- Fe4Pt3Ni5 (space group P4/mmm): r²SCAN DOS within ~0.4 eV of E_F 0.786 states/eV per atom, spin polarization P close to the Fermi level -64.01 %, maximum spin magnetic moment on a single atom 3.136 μB